Formula & Symmetry & System & Functional & Remark & Result \\
\hline
COH on Ir(111) & - & - & r2SCAN+rVV10//rev-vdW-DF2 & the same calculation in rev-vdW-DF2 missed its lab check & ΔE_form with CH₄, H₂O and H₂ gases as the energy reference 0.82 eV \\
gaseous AuCl3 & - & name: gold trichloride & B2GP-PLYP-D3(BJ)//ωB97X-D3(BJ) & not checked against measurements; spin-contaminated & VIE 11.05 eV \\
wurtzite gallium nitride & P6₃mc, hexagonal & O(N)–Fᵢ, charge +1, spin 1/2, about C1 symmetry, nucleus: Ga with 4 N at 1.95 to 1.96 Å, 2.7 Å from the atom with the most spin & DD-PBE0 on HSE06 geometries & this charge is never the stable one; the isotropic part lacks core polarization & A_iso(⁶⁹Ga) -22.7 MHz; anisotropic part (A∥ − a_iso)/2 of the ⁶⁹Ga hyperfine interaction 0.68 MHz \\
HfO₂ (amorphous, 6.7 surface OH per nm²) & - & surface Hf atom (bonded to 6 O, and to Cl of the adsorbate; 1.3 Å below the adsorbate-free surface's top heavy atom) beside reacted Si(nPr)Cl3 (split into C3H7Cl2Si (on O) and Cl (on Hf)), 0.84 nm⁻² coverage & r2SCAN on r2SCAN+rVV10 geometries & one small patch, and a learned potential made the glass; other products may be lower & ground-state q_Bader(Hf) 2.66 e; final-state Bader charge of Hf, including the core-hole charge 2.78 e \\
gas-phase dissociative electron attachment e⁻ + MoMeCl2 → MoCl2⁻ + CH3 & - & - & PBE0-D3(BJ)//ωB97X-D3(BJ) & not checked against measurements & 0 K thermochemical threshold energy 0.07 eV \\
rock salt GaN with Ca on 4.17% of the cation sites and Ta on 2.08% of the cation sites & - & stress-free, one quasi-random Ga45Ca2TaN48 cell & r2SCAN+rVV10 & this method missed its lab check & total energy relative to the wurtzite structure 766.6 meV per formula unit \\
formation of cyclo[C(CH₂CH₃)(SiH)CHCHCHCH]* and H* from cyclo[C(CH₂CH₃)(SiH₂)CHCHCHCH]* on the Si termination of IrSi(011) (lattice constants b < a < c) & - & - & RPBE//rev-vdW-DF2 & not checked against measurements & reaction energy at infinite separation of the adsorbed species -0.06 eV \\
diamond cubic Si & Fd-3m & Ge on Si's site next to interstitial Fe, charge +1, spin 3/2, about Cs symmetry, nucleus: Ge with 4 Si at 2.39 to 2.43 Å and 1 Fe at 2.83 Å, part of the defect, 2.83 Å from the atom with the most spin & HSE06 & the isotropic part lacks core polarization & ⁷³Ge Fermi contact hyperfine interaction -2.56 MHz; ⁷³Ge anisotropic hf coupling A_aniso (A∥ = A_iso + 2A_aniso) 0.23 MHz \\
H loss from Ta(NH)Cl₂* to give TaNCl₂* and H* on the N-terminated (101̄1) facet of epsilon-TaN & - & - & harmonic transition-state theory on r2SCAN+rVV10//rev-vdW-DF2 & the same calculation in rev-vdW-DF2 missed its lab check on barriers; the barrier may be far too high, as the path may not begin at the reactant's lowest pose & log₁₀ of the forward rate constant kf (s⁻¹) at 200 °C 2.0; log₁₀ of the forward rate constant kf (s⁻¹) at 300 °C 4.0; log₁₀ of the forward rate constant kf (s⁻¹) at 400 °C 5.3; log₁₀(k_−1/s⁻¹), reverse step, per site with θ = 1 for each reacting adsorbate, T = 300 °C -3.2 \\
I⁻ formation from gaseous TaI₃ by electron-induced ion-pair dissociation, leaving TaI₂⁺ & - & - & CCSD(T)//ωB97X-D3(BJ) & not checked against measurements; a ground state's spin is unsure & 0 K thermochemical threshold energy 7.70 eV \\
alpha-aluminum fluoride & R3̄c, rhombohedral & Co(Al) & r2SCAN with HSE06 band edges & less sure for a partly filled d or f shell; the host's gap may be too narrow; this method missed its lab check & (+/0) defect level above the top of the valence band 1.85 eV; (+/0) defect level below the bottom of the conduction band 8.67 eV; (0/−) defect level above the top of the valence band 5.16 eV; (0/−) defect level below the bottom of the conduction band 5.35 eV \\
excess Mg atom dissolved in methylated organosilicate (SiCOH), one –CH3 per Si & - & charge q = +2, average of all cells & PBEsol on r2SCAN geometries & not checked against measurements; the glass is a bond-switching model & effective migration barrier over 10 Å, measured from the lowest site 2.02 eV \\
amorphous Al2SiO5 & - & reaction Al-O + HF → Al-F + H-O of one molecule with one Al-O bond, at one 1.72 Å bond picked for a low transition state, with the attacked Al bonded to 4 O, and the leaving O to 1 Si and 1 Al at an angle of 121° to the bond & r2SCAN+rVV10 & a learned potential made the glass; other bonds change too; the attacked bond doesn't fully break & zero-point energy correction to the reaction energy (relative to the free gas and the empty glass) 0.08 eV \\
gas-phase reaction InMe2(NHEt) → InHMe2 + HN=CHMe & - & - & r2SCAN-D4//PBE0-D3(BJ) & not checked against measurements & reaction enthalpy at 298 K 109.5 kJ/mol \\
aqueous cleavage of the Si-O bond of Si(C(CH3)3)(OH)2-OSiH3 (a cluster model of a low-k film or a silane's monolayer) by OH⁻ & - & 3 additional explicit H₂O, etchant at 1 mol L⁻¹, associative reaction path & ωB97M-V/SMD//B3LYP-D4 & this method missed its lab check & contribution of the gas-phase electronic energy to Δ‡G at T = 25 °C 65.6 kJ/mol; continuum solvation contribution to the Gibbs energy of activation at 25 °C 1.6 kJ/mol; ΔZPE‡ at 25 °C 1.2 kJ/mol; ΔH_therm contribution to ΔG‡(25 °C) -4.3 kJ/mol; entropic component of the activation free energy (−TΔS, 25 °C) 10.1 kJ/mol \\
C2H2 adsorbed on Si-terminated HfSi(210) (axes b < c < a) & - & - & r2SCAN+rVV10//rev-vdW-DF2 & the same calculation in rev-vdW-DF2 missed its lab check on binding energies & harmonic ΔG_ads at 200 °C, 10 Pa -1.30 eV; harmonic ΔG_ads at 300 °C, 10 Pa -1.04 eV; harmonic ΔG_ads at 400 °C, 10 Pa -0.78 eV \\
the gas-phase reaction InMe2(NEt2) → InMe2 + NEt2 & - & - & ωB97M(2)//PBE0-D3(BJ) & not checked against measurements & bond dissociation enthalpy (BDE) at 298 K 268.5 kJ/mol \\
a-HfO₂ between two TiN(001) contacts (5.2 extra O/nm²) & - & added F atom (bonded to 4 Ti at 2.23 to 2.31 Å; in the electrode's outer plane) at F on N's site (in the electrode's outer plane) in a stack & PBEsol ΔSCF on r2SCAN geometries & atoms' shifts narrowly missed their lab check; one small model of the interface; the stack has a lower, rebuilt form; includes a wider rearrangement of the stack; atoms move off their sites; the oxide's binding energies are probably too high & XPS binding energy of F 1s with respect to the Fermi level, calibrated to a single experimental line 685.26 eV \\
bare Ru(0001) & - & reaction HfCpCl3 → Hf(C5H5)Cl2* + Cl* (HfCpCl3 = trichloro(cyclopentadienyl)hafnium) at a full inhibitor layer of acetic acid (bound by AcOH → C2H3O2* + ½ H2; 7.6 per nm²), less one molecule per cell,, 1.57 nm² cell, gas at 10 Pa & transition-state theory on rev-vdW-DF2//r2SCAN+rVV10 & not checked against measurements; from a constrained structure, not a true saddle; the inhibitors move aside, over an unknown barrier; with estimated vibrations & common logarithm of the forward reaction rate coefficient (per second, from the adsorbed state) at 250 °C -18.1 \\
gaseous tBuBr & - & name: tert-butyl bromide & ωB97M-V//ωB97X-D3(BJ) & - & C 2p AO contribution to the excess-electron MO (fragmented anion) 60 %; Br 4p AO contribution to the excess-electron MO (fragmented anion) 20 %; H 1s AO contribution to the excess-electron MO (fragmented anion) 19 %; rms radius of the added electron's orbital after fragmentation of the anion 2.2 Å \\
tBuCOOH adsorbed on bare RuO2(110) & - & coverage 0.85 per nm², intact & r2SCAN+rVV10 & the slab's magnetism is unchecked; the slab's magnetism is probably much exaggerated; at best metastable, as a reacted form is lower in r2SCAN+rVV10 & shortest bond from adsorbate H to surface Ru 2.22 Å; maximum change in C–H bond length upon adsorption 0.013 Å; largest change in d(C–C) from the free to the adsorbed molecule 0.010 Å \\
N on O's site in amorphous In-Ga-Zn oxide (In:Ga:Zn = 2:2:1) & - & at an O site originally bonded to Ga at 1.85 Å, Ga at 1.86 Å, In at 2.25 Å, Fermi level at the conduction band minimum, against ½N2 and ½O2 & r2SCAN & a learned potential made the glass; not checked against measurements, and a related check on crystals missed; a single hole may be bound too weakly; one site in one model & energy of formation for charge state 0 4.59 eV \\
amorphous InGaO_x (In/Ga = 3/1) & - & O atom (bonded to 2 In and 1 Ga; 3.15 Å from the defect) at an O vacancy (charge 0; the missing O was bonded to 2 In and 1 Ga; nearest metals Ga at 1.6 Å, In at 2.0 Å, In at 2.2 Å, Ga at 3.0 Å and In at 3.5 Å) & HSE06 on r2SCAN geometries & such values missed their lab check; a learned potential made the glass; the sign means little, as η is near 1 & ¹⁷O quadrupolar coupling constant C_Q 4.78 MHz \\
polar orthorhombic (Pca21) ZrO₂ with Ga on 12.5% of the cation sites and F on 6.25% of the anion sites & - & zero stress, single Zr₂₈Ga₄O₆₀F₄ SQS, homogeneous polarization switching via the tetragonal phase & PBEsol & not checked against measurements & switching barrier Eb 37.8 meV per formula unit; energy difference between the reversed and initial states at fixed dopant positions 36.5 meV per formula unit; spontaneous polarization Ps (half the switched charge along c) 37.8 μC/cm2 \\
H interstitial in amorphous In-Ga-Zn-O (In:Ga:Zn = 1:3:2) & - & sample average & HSE06 + transition-state theory with r2SCAN prefactors & a learned potential made the glass; the activation energy is too high, to judge by measurements & activation energy Ea for diffusion of the defect with charge +1 between 100 and 400 °C 1.32 eV \\
amorphous indium gallium zinc oxide with an atomic ratio of In:Ga:Zn = 5:1:3 & - & O atom (neighbours Zn at 2.01 Å (which has 4 O), In at 2.13 Å (5 O), In at 2.15 Å (5 O), Zn at 2.16 Å (4 O); 2.31 Å from the defect) at an O vacancy (charge +2; the missing O was bonded to 2 In, 1 Ga and 1 Zn; nearest metals In at 2.3 Å, In at 2.3 Å, Zn at 2.5 Å, Ga at 2.9 Å and In at 3.3 Å) & r2SCAN & such values missed their lab check; a learned potential made the glass; the structure isn't a minimum in HSE06; includes a lasting rearrangement of the glass; the sign means little, as η is near 1 & ¹⁷O quadrupolar coupling constant C_Q -1.88 MHz; EFG tensor asymmetry 0.93 \\
amorphous In-Ga-Zn oxide (In:Ga:Zn = 1:1:4) & - & O atom (bonded to 1 In and 3 Zn at 1.94 to 2.13 Å), defect-free, quenched sample 2 & HSE06 on r2SCAN geometries & such values missed their lab check; a learned potential made the glass & ¹⁷O quadrupolar coupling constant C_Q -2.66 MHz \\
SiH₄ on the (100)-(2×1) face of diamond with one H per dimer atom & - & molecular adsorption, coverage 0.99 nm⁻² & r2SCAN+rVV10 & - & smallest interatomic distance between non-bonded adsorbate Si and surface H atoms 2.85 Å; maximum change in Si–H bond length upon adsorption 0.002 Å \\
a single Ir adatom on Mo(211) & - & - & transition-state theory on RPBE with r2SCAN+rVV10's prefactor & the same calculation in r2SCAN+rVV10 missed its lab check on barriers & single-path hopping rate in the most favorable direction at 25 °C 2400 s⁻¹; single-path hopping rate in the most favorable direction at 100 °C 150000 s⁻¹; single-path hopping rate in the most favorable direction at 250 °C 1.6e+07 s⁻¹; single-path hopping rate in the most favorable direction at 400 °C 2.1e+08 s⁻¹ \\
amorphous InGaZnO₄ & - & O atom (bonded to 2 In and 1 Ga; 2.81 Å from the defect) at an O vacancy holding one H (charge +1; as H on metal; the missing O was bonded to 3 In and 1 Ga; nearest metals In at 1.9 Å, In at 2.1 Å, Ga at 2.4 Å, In at 2.4 Å and Ga at 3.3 Å) & r2SCAN & not checked against measurements; a learned potential made the glass; includes a lasting rearrangement of the glass; without the cell's charged background, about 0.2 eV higher per unit of positive charge; with the core hole its sign may differ & initial-state O 1s core-level binding energy shift relative to the O average in the defect-free film -0.22 eV; initial-state O 1s core-level binding energy shift relative to the same atom in the defect-free structure -0.07 eV \\
pair of neutral Mo and Ag atoms in vacuum & - & ΔE = E_pair − ΣE_atom, lowest electronic state identified & scalar-relativistic CCSD(T) & not checked against measurements; less sure, as one determinant describes the pair poorly & pair interaction energy at an interatomic distance of 0.45 Å 3882.8 eV; pair interaction energy at an interatomic distance of 1.8 Å 6.209 eV \\
an isolated pair of neutral V and Ag atoms & - & lowest electronic state found, head-on collision, by centre-of-mass energy & scalar-relativistic CCSD(T) & not checked against measurements & minimum internuclear distance at a collision energy of 10 eV 1.578 Å; minimum internuclear distance at a collision energy of 30 eV 1.328 Å; minimum internuclear distance at a collision energy of 100 eV 1.050 Å; minimum internuclear distance at a collision energy of 300 eV 0.817 Å; minimum internuclear distance at a collision energy of 1000 eV 0.601 Å; minimum internuclear distance at a collision energy of 3000 eV 0.4172 Å \\